Ni5AuIn9 (P31m, #157) | HSE06 hybrid DFT | calculated band gap: 0.00 eV
InAsS4 (I-4, #82) | r2SCAN meta-GGA | elastic constant C13: 19.04 GPa | elastic constant C33: 31.66 GPa | elastic constant C44: 18.34 GPa | Poisson's ratio (Hill average): 0.259 | longitudinal speed of sound in a polycrystal: 3.188 km/s | transverse speed of sound in a polycrystal: 1.819 km/s
LiAgAlInS4 (I-4, #82), under +2.25% shear between [001] and [100] | r2SCAN meta-GGA | energy relative to the unstrained cell: 0.984 meV/atom | shear stress: 0.637 GPa
ScTaRuIn (P4mm, #99) | WC | density of states within about 0.2 eV of the Fermi level: 0.809 states/eV per atom | mean Fermi velocity: 2.212 10⁵ m/s
Al5PAs4 (Imm2, #44) | GFN1-xTB (tight binding) | lowest optical phonon at the zone centre (negative if imaginary): 56.94 cm⁻¹
Mn2Fe2Pt4Ni5 (Cm, #8) | r2SCAN meta-GGA | volume: 12.9 Å³/atom
Ga7AlTe3Se5 (P3m1, #156), +0.75% biaxial strain parallel to (0001) | r2SCAN+D3(BJ) | volume: 27.0 Å³/atom
C12H12Cl4CuN2 (P-1, #2) | rVV10 | net magnetic moment: 0.03 μB/atom
ZrSnS2Se2 (P3m1, #156) | GW (G0W0@PBE) | calculated band gap: 1.24 eV
CaZrNb2O8 (I-4m2, #119), under +1.5% shear between [110] and [001] | HSE06 hybrid DFT | mean distance to the nearest neighbour: 1.897 Å | shortest distance from Zr to its first shell of neighbours: 2.162 Å | longest distance from Zr to its first shell of neighbours: 2.404 Å
BaSrZr2As4O16 (C2/m), +3.6% shear strain between [010] and [001] | mBJ | calculated band gap: 4.90 eV
Hg2ZnSb2 (P3m1), +1% biaxial strain in the (0001) plane, other dimensions held | r2SCAN meta-GGA | calculated band gap: 0.00 eV